DFT results

Task: estimate the r²SCAN result for PbCdTeO6 (P-31c).
Answer: in-plane (ab) hole effective mass 6.1 m_0 and hole effective mass along the c axis 3.1 m_0

Q: What does r²SCAN give for Na2SrSnS4 (R3c)?
A: The in-plane (ab) hole effective mass is 5.2 m_0 and the hole effective mass along the c axis is 3.8 m_0.

Q: What does r2SCAN+rVV10 give for Ba$_2$InAsS$_5$ (Cmc2$_1$)?
A: The effective hole mass parallel to a is 0.52 m_0, the hole effective mass along the c axis is 0.89 m_0 and the m$_h$* (∥ b) is 35 m_0.

Task: estimate the r2SCAN+U result for CeNi$_2$F$_8$ (C2/m).
Answer: effective hole mass parallel to a 1.9 m_0 and m$_h$* (∥ b) 3.8 m_0

Q: What does r2SCAN+rVV10 give for RbKGeS3 (C2/m)?
A: The m$_h$* (∥ b) is 1.8 m_0, the m$_h$* (11° from c*) is 3.2 m_0 and the hole mass 11° off the a-axis is 10 m_0.

Q: What does r²SCAN give for Sr$_2$CaTeO$_6$ (R$\bar{3}$)?
A: The in-plane (ab) hole effective mass is 3.4 m_0 and the hole effective mass along the c axis is 3.8 m_0.

Task: estimate the r2SCAN+U+rVV10 result for KNaMnBr$_4$ (P2$_1$/m).
Answer: m$_h$* (∥ b) 0.54 m_0

Task: estimate the r2SCAN+U+rVV10 result for Na$_2$PbVCl$_8$ (P2/m).
Answer: m*$_h$ (∥ [101]) 0.41 m_0, m$_h$* (∥ b) 0.84 m_0 and effective mass of holes at an angle of 2° to [10$\bar{1}$] 33 m_0